Compound & Space group & System & Method & Calculated direct band gap [eV] & Strain energy [meV per atom] & Average of the two in-plane principal stresses (tension taken as positive) [GPa] \\
\hline
Na$_4$LiI$_5$ & R-3m & +2% biaxial strain in the (11-20) plane, other dimensions held & DFT-HSE06 & 4.559 & 2.959 & 0.702 \\